Simulation summary

A substitutional Co impurity at the Be site (CoBe) in zinc blende BeS (site fraction 1/27) was studied in optPBE-vdW, where its net magnetic moment of the simulation cell (spin only) equals 3 μ_B and its highest spin moment of any atom equals 2.184 μ_B.

Within r2SCAN+D3(BJ), a substitutional Ag impurity at the Sr site (AgSr) in Ca2N4SrW (space group Pmn21) (site fraction 1/4) is found to have a net magnetic moment of the simulation cell (spin only) of 1 μ_B and a highest spin moment of any atom of 0.215 μ_B.

A neutral Se vacancy in NpOSe (space group P4/nmm) (24-atom cell) was studied in HISS, where its net magnetic moment of the simulation cell (spin only) equals 26 μ_B and its highest spin moment of any atom equals 3.310 μ_B.

Within PBEsol, a neutral vacant F site (VF) (3-fold site) in F7K3Si (space group P4/mbm) (44-site supercell) is found to have a net magnetic moment of the simulation cell (spin only) of 1 μ_B and a highest spin moment of any atom of 0.231 μ_B.